Computed values

Compound & Space group & System & measured & Functional & Remark & Result \\
\hline
spinel Sc$_2$MnS$_4$ & - & -0.8% uniaxial strain parallel to [001] & - & PW91 & - & magnetic moment 0.7 μB per atom \\
ZnSiN$_2$ & P2$_1$/c & - & - & GGA-PBE & - & volume 11 Å³ per atom \\
YGaO3 & R32 & R32 order with 57% unlike pairs & - & RPBE & doubtful: it includes the strain energy of another functional's geometry & formation energy -2.5 eV per atom \\
GeS & R3m & - & - & DFT-LDA & - & lowest optical phonon at the zone centre (negative if imaginary) 75.19 cm⁻¹ \\
cubic GaN & - & biaxially strained by +1% in the (110) plane & unstrained GaN (wurtzite, P63mc): hole mass 0.8 m_e (approximate) & r²SCAN & - & hole mass (harmonic mean over directions) 0.374 m_e; energy relative to the unstrained cell 2.992 meV/atom; mean in-plane stress, positive in tension 4.175 GPa \\
PbGe & F-43m & - & - & GGA-PBEsol & - & density of states within about 0.2 eV of the Fermi level 0.199 states/eV per atom; mean Fermi velocity 8.115 10⁵ m/s \\
InAlO3 & R3c & on the lattice of ScAlO3 & - & LAK & - & hole mass (harmonic mean over directions) 2.529 m_e \\
Mg$_3$CdZn$_4$O$_8$ & Pm & - & - & GGA-PBE & - & hole mass (harmonic mean over directions) 0.800 m_e \\
HfMo2ReS8 & P3m1 & on the lattice of TiMo2ReS8 & - & DFT-LDA & - & magnetic moment 0.0 μB per atom \\
CdHg$_2$Te$_3$ & Imm2 & - & - & MACE-MPA-0 (machine-learned potential) & - & volume 37 Å³ per atom \\
PbTi$_2$SnO$_6$ & P4/mmm & - & - & revPBE & - & calculated smallest direct gap 1.265 eV \\
GaMn & Pm$\bar{3}$m & - & - & RPBE & not the ground state & calculated band gap 0.0 eV \\
GaAs & - & (110) plane strained biaxially by +2%, remaining dimensions unchanged & - & PBE+D4 & - & energy relative to the unstrained cell 9.766 meV/atom; mean in-plane stress, positive in tension 3.067 GPa \\
NbMoS$_2$Se$_2$ & P3m1 & biaxially strained by +0.8% in the (0001) plane & - & GFN1-xTB (tight binding) & - & volume 18 Å³ per atom \\
Ta$_3$Cr$_3$C$_4$ & P3m1 & - & - & MACE-MPA-0 (machine-learned potential) & - & shear modulus (Hill average) 106.5 GPa; Young's modulus (Hill average) 279.6 GPa; elastic constant C11 428.3 GPa; elastic constant C12 173.1 GPa; elastic constant C13 164.4 GPa; elastic constant C33 382.4 GPa \\
Cd$_2$Hg$_2$Se$_3$Te & Pm & - & - & Stillinger-Weber (force field) & - & lowest optical phonon at the zone centre (negative if imaginary) 47.84 cm⁻¹ \\